Simulation summary

- lone Sn in HfO2, 5 nm on 3 nm of SiO2: HSE06 defect levels and relaxation energies in a Poisson and trap-rate device model program/erase window 3.17 V, common logarithm of the retention lifetime in seconds 3.62, log10 erase time (s) -3.31